DFT results

1. Ir3ZnGa2 [P4/mmm]: r2SCAN formation energy per atom -0.42 eV per atom
2. In2PSb [I-42d]: r2SCAN formation energy per atom -0.29 eV per atom
3. IrO6Sr3 [C2/m, monoclinic]: r2SCAN (remark: doubtful: two programs disagree under PBEsol) formation energy per atom -2.29 eV per atom
4. O6ThTiZr [Cm, monoclinic]: SevenNet-0 (machine-learned potential) formation energy per atom -3.43 eV per atom
5. Ga2NTa4 [Pbam, orthorhombic]: SevenNet-l3i5 (machine-learned potential) formation energy per atom -0.47 eV per atom
6. Mg3Y3Rh2Zn [P-62m]: WC (remark: doubtful: it includes the strain energy of another functional's geometry) formation energy per atom -0.49 eV per atom
7. InSSc2 [R-3m, rhombohedral]: HSE06 (remark: doubtful: it includes the strain energy of another functional's geometry) formation energy per atom -1.29 eV per atom
8. Cs4Pb2Cl4IBr3 [Amm2]: r2SCAN formation energy per atom -1.81 eV per atom
9. CaCu3O4 [Cmmm, orthorhombic]: mBEEF (remark: doubtful: it includes the strain energy of another functional's geometry) formation energy per atom -1.37 eV per atom
10. WCr [P4/nmm]: BLYP (remark: doubtful: it includes the strain energy of another functional's geometry) formation energy per atom 0.13 eV per atom
11. Ga3PAs2 [C2]: MACE-MPA-0 (machine-learned potential) formation energy per atom -0.38 eV per atom
12. alpha-PbCl2-type F2Mn: r2SCAN (remark: not the ground state) formation energy per atom -2.84 eV per atom; vs measured: F2Mn (P42/mnm): formation enthalpy -793 kJ/mol, or -2.74 eV/atom
13. Ir4NiRu4 [I4/mmm, tetragonal]: BEEF-vdW (remark: doubtful: it includes the strain energy of another functional's geometry) formation energy per atom 0.01 eV per atom
14. Co2NiRu [R3m, rhombohedral]: PET-OMat-S (machine-learned potential) formation energy per atom 0.13 eV per atom
15. Sc8Au6InSn [C2/m]: mBEEF (remark: doubtful: it includes the strain energy of another functional's geometry) formation energy per atom -0.90 eV per atom
16. S4SnZn3 [P-43m, cubic]: HSE06 formation energy per atom -0.64 eV per atom
17. Br7IRa2 [P1, triclinic]: HSE06 (remark: doubtful: it includes the strain energy of another functional's geometry) formation energy per atom -1.47 eV per atom
18. Cs3RbF8 [Immm]: PBEsol formation energy per atom -1.77 eV per atom
19. Co2Ni [I41/amd]: mBEEF (remark: doubtful: it includes the strain energy of another functional's geometry) formation energy per atom -0.05 eV per atom
20. InS [I4/mcm]: LDA formation energy per atom -0.50 eV per atom; vs measured: InS (Pnnm): formation enthalpy -33 kcal/mol (298 K)
21. Cr6Ti7 [R-3m, rhombohedral]: OFR2 (remark: doubtful: it includes the strain energy of another functional's geometry) formation energy per atom 0.04 eV per atom
22. Al3Cu2RhScZr2 [Amm2, orthorhombic]: vdW-DF3-opt1 (remark: doubtful: it includes the strain energy of another functional's geometry) formation energy per atom -0.61 eV per atom
23. Co4Ge4V3W [Pm, monoclinic]: r2SCAN formation energy per atom -0.17 eV per atom
24. Sc6Cd5Si [Cmmm]: MACE-MPA-0 (machine-learned potential) formation energy per atom -0.35 eV per atom
25. CaMg5Se6 [C2/m, monoclinic]: N12 (remark: doubtful: it includes the strain energy of another functional's geometry) formation energy per atom -1.17 eV per atom
26. Ag4AlAu4 [Cm, monoclinic]: r2SCAN formation energy per atom -0.11 eV per atom
27. HfSb3 [Cmcm]: OFR2 (remark: doubtful: it includes the strain energy of another functional's geometry) formation energy per atom -0.31 eV per atom
28. KRuS3 [R-3m, rhombohedral]: PET-OMat-S (machine-learned potential) formation energy per atom -0.51 eV per atom
29. Pb3Hg3SeS5 [Cm]: PET-OMAD-S (machine-learned potential) formation energy per atom -0.29 eV per atom
30. SrRuP2O8 [C2/m]: PBEsol formation energy per atom -2.19 eV per atom
31. Cr2Nb2Ti2V [C2/m, monoclinic]: r2SCAN formation energy per atom 0.18 eV per atom
32. InTi8 [I4/mmm, tetragonal]: r2SCAN formation energy per atom -0.07 eV per atom